Computed values

With r2SCAN ΔSCF, we obtain for an O atom (neighbours In at 2.11 Å (which has 6 O), In at 2.11 Å (6 O), In at 2.18 Å (6 O), In at 2.50 Å (5 O); 2.36 Å from the defect) at interstitial H (charge -1; as H on metal; nearest metals In at 1.8 Å, In at 2.3 Å, Ga at 2.4 Å, Ga at 2.6 Å and Ga at 2.9 Å) in amorphous indium-gallium oxide (3:1 In:Ga) (remark: not checked against measurements; a learned potential made the glass; it may ionize in a larger cell; usually not the lowest form at this charge; without the cell's charged background, about 0.2 eV higher per unit of positive charge) a core-electron binding energy shift ΔCEBE of O 1s from the O mean in the defect-free film of -1.00 eV.